DFT results

[DFT (r2SCAN)] amorphous InGaZnO₄ quenched at 270 K/ps, H atom (of a hydroxyl; nearest O at 1.027 and 1.53 Å; its O has Zn at 2.09 Å (which has 4 O), In at 2.18 Å (5 O), In at 2.23 Å (5 O)) at interstitial H (charge +1; as a hydroxyl; nearest metals In at 2.4 Å, In at 2.6 Å, Zn at 2.8 Å, Zn at 2.8 Å and Ga at 2.8 Å) (remark: such values missed their lab check, which had only other elements; a learned potential made the glass): ²H QCC (C_Q) = 0.142 MHz, EFG asymmetry parameter η = 0.09